Computed values

Task: estimate the r²SCAN result for Hf6NiGaSb (space group P-6).
Answer: energy released on reaction with solid magnesium 0.00 eV per Mg atom and weight gain in the first step of magnesium uptake 0.0 %

Q: What does r²SCAN give for YNi2Si2 (space group P4/nmm)?
A: The energy released on reaction with solid magnesium is 0.00 eV per Mg atom and the weight gain in the first step of magnesium uptake is 0.0 %.

Q: What does r²SCAN give for Y3Ni2IrAl3 (space group P-62m) (remark: the crystal is unstable)?
A: The energy released on reaction with solid magnesium is 0.95 eV per Mg atom.

Q: What does r²SCAN give for D022 VAl3?
A: The energy released on reaction with solid magnesium is 0.00 eV per Mg atom and the weight gain in the first step of magnesium uptake is 0.0 %.